Computed values

| compound | symmetry | functional | result |
|---|---|---|---|
| YAm2O6 | Immm | r²SCAN | mean Bader basin volume (Y) 11.8 Å³; mean Bader basin volume (Am) 14.6 Å³; mean Bader basin volume (O) 12.2 Å³ |
| La3PdGa10 | Pmmm | r²SCAN | interband ε2 (3 eV) 17; interband ε2 (5 eV) 8.2 |
| potassium chromium fluoride (KCrF3) | C2/m | HSE | calculated least direct gap 3.73 eV |
| Y-Ni-In compound YNiIn5 | P4/mmm | r²SCAN | nearest neighbours (Ni–In) 2.71 Å; nearest neighbours (In–In) 2.90 Å; nearest neighbours (Y–In) 3.22 Å |